Computed values

Q: What does LAK ΔSCF on r2SCAN geometries give for an O atom (of a hydroxyl; neighbours In at 2.24 Å (which has 6 O), In at 2.25 Å (6 O), In at 2.26 Å (5 O); H at 0.976 Å; 0.98 Å from the defect) at interstitial H (charge -1; as a hydroxyl; nearest metals In at 2.7 Å, In at 2.8 Å, In at 2.8 Å, Ga at 2.8 Å and Ga at 2.9 Å) in underdense amorphous InGaZnO₄ of density 4.75 g/cm³ (remark: a learned potential made the glass; it may ionize in a larger cell; metals trap two of the electrons, and in HSE06 such forms are almost never as stable as charge +1; includes a lasting rearrangement of the glass; without the cell's charged background, about 0.2 eV higher per unit of positive charge)?
A: The O 1s core-level binding energy shift relative to the O average in the defect-free film is 1.89 eV.

Q: What does PBEsol ΔSCF on r2SCAN+rVV10 geometries give for an O atom (in a molecule with no bond to the surface; bonded to C; accepting 2 H bonds from O) of intact adsorbed benzaldehyde on a-SiO₂ (4.1 OH/nm²) (adsorbed at an areal density of 0.69/nm²) (remark: not checked against measurements; one small patch, and a learned potential made the glass; the surface is metastable, as it has a lower form; at best metastable, as a reacted form is lower)?
A: The core-level O 1s binding-energy shift (relative to O bonded to C in gaseous benzaldehyde) is 0.60 eV.

Q: What does HSE06 ΔSCF on r2SCAN geometries give for a pair made of a substitutional C impurity at the Al site and a substitutional F impurity at the O site in α-aluminum oxide (R-3c, No. 167) (charge 0, atom: O with 1 C at 1.52 Å and 3 Al at 1.95 to 2.10 Å, 1.5 Å from the defect) (remark: such values missed their lab check)?
A: The E_B(O 1s) − E_B(O 1s, perfect crystal) is 0.84 eV.

Q: What does PBEsol ΔSCF on r2SCAN geometries give for a pair made of an interstitial N atom and an interstitial N atom in m-hafnia (charge +2, on the O site with 3 Hf at 2.04 to 2.14 Å, atom: O with 1 N at 1.31 Å and 3 Hf at 2.12 to 2.72 Å, 1.3 Å from the defect) (remark: such values missed their lab check; less sure, as charge may have moved towards the hole)?
A: The oxygen 1s core-electron binding energy minus its value at the same site in the defect-free lattice is 3.58 eV and the O 1s binding energy minus its site-averaged value in the defect-free lattice is 3.34 eV.

Task: estimate the r2SCAN ΔSCF on HSE06 geometries result for an O atom (bonded to 1 Si at 1.65 Å and 2 Hf at 2.11 to 2.44 Å; 1.5 Å from the defect's centre; 0.3 Å into the monoclinic HfO2 from the interface) at an O vacancy (charge +2; 1.8 Å into the monoclinic HfO2 from the interface) in a stack of monoclinic HfO2(001) on amorphous SiO2 (remark: atoms' shifts narrowly missed their lab check; one small model of the interface; atoms move off their sites).
Answer: O 1s core-level shift relative to the same atom in the defect-free structure 1.77 eV

Q: What does r2SCAN ΔSCF give for an O atom (neighbours In at 2.09 Å (which has 5 O), In at 2.12 Å (5 O), In at 2.20 Å (6 O); H at 2.30 Å; 2.3 Å from the defect) at interstitial H (charge -1; as H on metal; nearest metals Zn at 1.6 Å, In at 1.9 Å, In at 2.4 Å, In at 3.1 Å and In at 3.2 Å) in amorphous In-Ga-Zn oxide (In:Ga:Zn = 4:2:3) (remark: not checked against measurements; a learned potential made the glass; usually not the lowest form at this charge; includes a lasting rearrangement of the glass; without the cell's charged background, about 0.2 eV higher per unit of positive charge)?
A: The O 1s core-level binding energy shift relative to the O average in the defect-free film is -0.84 eV.

Task: estimate the LAK ΔSCF on r2SCAN geometries result for an O atom (of a hydroxyl; neighbours Zn at 2.06 Å (which has 4 O), In at 2.21 Å (5 O), In at 2.37 Å (5 O); H at 0.990 Å; 0.99 Å from the defect) at interstitial H (charge -1; as a hydroxyl; nearest metals Zn at 2.3 Å, Zn at 2.4 Å, Ga at 2.5 Å, In at 2.7 Å and In at 3.0 Å) in In-Ga-Zn oxide (amorphous, 1:2:1 metal atomic ratio) (remark: a learned potential made the glass; metals trap two of the electrons, and in HSE06 such forms are almost never as stable as charge +1; without the cell's charged background, about 0.2 eV higher per unit of positive charge).
Answer: O 1s core-level binding energy shift relative to the O average in the defect-free film 0.72 eV

Q: What does r2SCAN ΔSCF on r2SCAN+rVV10 geometries give for an O atom (in HO2; bonded to H and O, and to Ti of the surface) of reacted O2 (turned into HO2 (with H from the slab, on Ti)) on (111) face of TiN with a full O adlayer, one-third H-capped, occupying the positions of the missing next N layer (adsorbed at an areal density of 1.08/nm²) (remark: not checked against measurements; an idealized termination; other products may be lower)?
A: The O 1s CLS relative to O coordinated to 2 H in an isolated H₂O molecule, with the pre-adsorption surface work function added is -3.08 eV, the initial-state O 1s binding energy shift (vs. O bound to 2 H in gaseous H₂O, work function of the adsorbate-free surface added) is 2.27 eV and the screening contribution to the O 1s binding energy shift with respect to O bound to 2 H in gaseous H₂O, with the work function of the adsorbate-free surface added is -5.35 eV.

Q: What does HSE06 ΔSCF give for the mean line of the regular O atoms inside the amorphous SiO2 in a stack of a-SiO₂-coated a-InGaZnO₄ (remark: one small model of the interface; includes this model's interface dipole)?
A: The O 1s core-level shift with respect to the mean binding energy in the a-InGaZnO₄ interior is 1.60 eV.

Q: What does HSE06 ΔSCF give for an O atom (bonded to 3 Hf at 2.05 to 2.11 Å; 4.0 Å from the defect's centre; 3.9 Å into the amorphous HfO2 from the interface) at an O vacancy (charge +2; 5.8 Å into the amorphous HfO2 from the interface) in a stack of a-HfO₂-coated a-InGa₃Zn₂O₈ (remark: atoms' shifts narrowly missed their lab check; one small model of the interface)?
A: The O 1s core-level shift relative to the same atom in the defect-free structure is 0.54 eV.

Task: estimate the HSE06 ΔSCF result for an O atom (bonded to 3 Al at 1.77 to 1.94 Å; 2.7 Å into the amorphous Al2O3 from the interface) in a stack of Al2O3 on Si(001) (remark: atoms' shifts narrowly missed their lab check; one small model of the interface).
Answer: O 1s core-level shift with respect to the mean binding energy in the a-Al₂O₃ interior -0.42 eV